Computed values

Task: estimate the HSEsol result for ordered Cd0.75Zn0.25Se [P-43m].
Answer: formation enthalpy -0.75 eV per atom

Task: estimate the r²SCAN+U result for Nb2TaCoO5 [Amm2].
Answer: formation enthalpy -2.14 eV per atom

Q: What does DFT (r2SCAN) give for Ti2CO [R-3m]?
A: The formation enthalpy is -1.96 eV per atom.

Task: estimate the DFT (r2SCAN) result for Ni3Ti [P63/mmc].
Answer: formation enthalpy -0.45 eV per atom
When Ni3Ti (D024, P63/mmc) is measured, the formation enthalpy is -140 kJ/mol, or -0.363 eV/atom.

Task: estimate the DFT (PBEsol) result for Zr3Mg2H10 [R-3m].
Answer: formation enthalpy -0.49 eV per atom

Q: What does rev-vdW-DF2 give for AlInSe3 [Cmc21]?
A: The formation enthalpy is -0.68 eV per atom.

Q: What does DFT (r2SCAN) give for IrW2B6 [Cmcm]?
A: The formation enthalpy is -0.34 eV per atom.

Q: What does DFT (r2SCAN) give for Sn2Sc6O [P-3m1]?
A: The formation enthalpy is -1.16 eV per atom.

Task: estimate the rev-vdW-DF2 result for 2H-WTe2 [P63/mmc].
Answer: formation enthalpy -0.05 eV per atom
Measurements on WTe2 (Pmn21) find a formation enthalpy of -38 kJ/mol (single crystal, 298.15 K, fluorine combustion calorimetry).

Q: What does BEEF-vdW give for InHg2Ag2AsSe6 [Cm]?
A: The formation enthalpy is -0.17 eV per atom.

Q: What does DFT (r2SCAN) give for WAlLiSiN4 [R3m]?
A: The formation enthalpy is -1.12 eV per atom.

Task: estimate the r²SCAN+U result for K2Ni3TeO8 [P21/c].
Answer: formation enthalpy -1.37 eV per atom

Q: What does DFT (r2SCAN) give for In3S4 [P21/m] (non-spin-polarized)?
A: The formation enthalpy is -0.69 eV per atom.

Task: estimate the DFT (PBEsol) result for SnGaHf4C2 [P-6m2].
Answer: formation enthalpy -0.83 eV per atom

Q: What does DFT (r2SCAN) give for BaWS4 [I41/a]?
A: The formation enthalpy is -1.22 eV per atom.

Task: estimate the DFT (r2SCAN) result for BiNiY [P42/mmc].
Answer: formation enthalpy -0.66 eV per atom